Computed values

CsRu₃O₆ [P2₁/m] was studied in r2SCAN meta-GGA, where its volume equals 16.6 Å³ per atom. RbIr₄In₆ [P6̄m2] was studied in r2SCAN+rVV10, where its formation energy equals -0.12 eV per atom. Hf₃Al [Pm3̄m] was studied in r2SCAN meta-GGA, where its volume equals 20.1 Å³ per atom. Ni6CdZnB4 [P6422] was studied in r2SCAN meta-GGA, where its volume equals 9.8 Å³ per atom. BaTh(BO₃)₂ [R3̄] was studied in r2SCAN meta-GGA, where its density equals 5.38 g/cm³, its energy above competing phases equals 49 meV/atom and its cohesive energy equals 6.98 eV/atom. Within r2SCAN meta-GGA, the (101) Ag₁₅CuCd₈Ge₈Se₃₂ surface [P1] is found to have a surface energy of 0.33 J/m². the (111̄) Pb₂Te₃ surface [C2/c] was studied in r2SCAN+rVV10, where its surface energy equals 0.31 J/m². Within r2SCAN meta-GGA, CrNb2O3 [P4/mmm] is found to have a bulk modulus of 241 GPa. PoO(TeO₃) [Ima2] was studied in HSE06 hybrid DFT, where its theoretical least direct gap equals 4.07 eV. Within r2SCAN meta-GGA, Ta₂WN₅ [C2/m] is found to have a formation energy of -0.95 eV per atom. the (101) Y₄HfN₅ surface [C2/m] was studied in r2SCAN meta-GGA, where its work function equals 1.78 eV. Within HSE06 hybrid DFT, delafossite AgRhO₂ is found to have a magnetic moment of 0.00 μB per atom. Rb₈H₃O [R3̄m] was studied in r2SCAN+rVV10, where its volume equals 41.7 Å³ per atom. Within HSE06 hybrid DFT, TeSe₃O [P1] is found to have a theoretical band gap of 1.85 eV. BiPtTe [P3m1] was studied in r2SCAN+D4, where its volume equals 26.0 Å³ per atom. Within r2SCAN+rVV10, BaSnTe₂ [R3̄m] is found to have a shear modulus of 21 GPa and a Young's modulus of 53 GPa.